Calculated properties

With rev-vdW-DF2, we obtain for SiCl2CH3 adsorbed on Ru(0001) (remark: this method missed its lab check) an energy of formation from CH4(g), SiH4(g), HCl(g) and H2(g) of -3.51 eV.

With RPBE//rev-vdW-DF2, we obtain for MoO(OH)Cl2 adsorbed on the Mo(111) surface (remark: the same calculation in rev-vdW-DF2 missed its lab check; some starts fell apart, so it may be short-lived) a formation energy relative to Mo(s), HCl(g), H2O(g) and H2(g) of -4.93 eV.